Formula; Space group; System; Method; Result
Li8Hg3S6; C2, no. 5; -; PET-MAD, harmonic (on a structure that the potential relaxed and DFT didn't); "lowest zone-center optical phonon frequency (MLIP, imaginary shown as negative) 18 cm-1; ML-potential frequency of the top Gamma-point phonon excluding the LO shift 459 cm-1; lowest vibrational wavenumber among modes that double the unit cell (machine-learned force field, negative when imaginary) 10 cm-1; imaginary soft-mode frequency from an ML potential (most negative value, 0 if none) 0 cm-1; MLIP maximum phonon frequency 474 cm-1; average phonon frequency from a machine-learning interatomic potential 246 cm-1"
Ca2SiB2O7; P-421m; -; DD-r2SCANH; theoretical band gap 9.67 eV
Mn2FeOF5; P-421m, no. 113; element: Mn; r2SCAN+U+V (U and V by linear response); highest r2SCAN+U+V on-site magnetic moment 4.27 μB
Zn2NBr; I-42d, no. 122; -; r2SCAN+rVV10; "density ρ 5.36 g/cm^3; E_hull (compound itself excluded from the hull) 15 meV per atom; E_coh per atom 2.92 eV per atom"
C6H3N2Cl; P1, no. 1; -; r2SCAN+D4; average volume per atom 12.4 Å³ per atom
cubic double perovskite Sr2CrNbO6; -; -; r2SCAN+U; enthalpy of formation -3.13 eV per atom
BaLa4NiSe4; R-3m, no. 166; -; r2SCAN+rVV10; magnetization M 0.00 μB per atom
MgCrP; Pnma, no. 62; -; r2SCAN; average volume per atom 15.8 Å³ per atom
LiAuS; Fddd, no. 70; -; r2SCAN; magnetization M 0.00 μB per atom
Ba2AgReO6; Fm-3m, no. 225; -; HSE06; theoretical min. direct gap 2.37 eV
NaCu3Te2; R-3m, no. 166; -; HSE06; average volume per atom 21.1 Å³ per atom
Cs2AuSbCl6; I4/mmm, no. 139; -; r2SCAN; theoretical min. direct gap 1.62 eV